According to r2SCAN+rVV10, a shorted capacitor of wurtzite Al0.86B0.14N (0001) between Ti-ended TiN(111) electrodes (8 cation planes thick, ordered alloy with zigzag chains of the rarer cation, rock-salt TiN strained to fit the film, single domain) (remark: not checked against measurements; an interface reacted) has a bulk-normalized out-of-plane polarization at the film's midplane of 102 %.
At the r2SCAN+rVV10 level, a TiN(001)/P4mm-KNbO3(001)/TiN(001) capacitor under short-circuit boundary conditions (16 cation planes thick, ending in NbO2 below and KO above, rock-salt TiN strained to fit the film, started as one domain, polarized away from the top interface) (remark: not checked against measurements; the electrode is strained by up to 6.0%; carriers spilled into the film in r2SCAN+rVV10, so barriers and fields reflect a pinned band edge, not the interface) shows a bulk-normalized out-of-plane polarization at the film's midplane of 95 %.
At the r2SCAN+rVV10 level, a ferroelectric Pca2_1 Hf0.5Zr0.5O2(001) film sandwiched between O-terminated RuO2(100) electrodes under short-circuit conditions (8 cation planes thick, ordered alloy, rutile RuO2 strained to fit the film, abrupt single-domain model, polarization counted from cubic fluorite, with 1 O removed for each outermost cation at its top interface, polarized toward the top interface) (remark: not checked against measurements; an electrode reconstructed) shows a bulk-normalized out-of-plane polarization at the film's midplane of 77 %.
At the r2SCAN+rVV10 level, a short-circuited Pt(111)/Hf0.5Zr0.5O2(111)/Pt(111) capacitor with the film in the ferroelectric Pca2_1 phase (6 cation planes thick, ordered alloy, fcc Pt strained to fit the film, abrupt single-domain model, polarization counted from cubic fluorite, with 1 O removed for each outermost cation at its top interface, polarized toward the top interface) (remark: not checked against measurements; an electrode reconstructed; the film became polar in the plane at an interface) shows a bulk-normalized out-of-plane polarization at the film's midplane of 59 %.
According to r2SCAN+rVV10, a shorted capacitor of polar (Pca21) Hf0.5Zr0.5O2 (001) between W(110) electrodes (8 cation planes thick, ordered alloy, bcc W strained to fit the film, single domain, polarization counted from cubic fluorite, with Ge in place of all the outermost cations at its top interface, polarized toward the top interface) (remark: not checked against measurements; an interface reacted) has a bulk-normalized out-of-plane polarization at the film's midplane of 96 %.